1. TaLi5Se5 (C2/m): PBEsol computed band gap 0.45 eV
2. orthorhombic ZnSiN2 (Pna21): PBE0 computed band gap 5.68 eV
3. Al2PAs (P-4m2): LDA computed band gap 1.10 eV
4. anatase TiO2: HSEsol computed band gap 3.54 eV; vs observed: band gap = 3.2 eV (anatase)
5. Cs4WTeO6 (P3), +2.25% shear strain between [1-100] and [11-20]: LDA computed band gap 2.12 eV
6. 1T-SnSe2 (P-3m1), +1.8% shear strain between [1-100] and [0001]: PBEsol+D3 computed band gap 0.20 eV; vs observed: unstrained SnSe2 (CdI2 type (C6), P-3m1): band gap = 1.0 eV (indirect)
7. ordered HfS0.5Se1.5, sheet: HSEsol computed band gap 1.37 eV
8. Al2GaPAs2 (P3m1), at 3 GPa: HSE06@PBE computed band gap 1.90 eV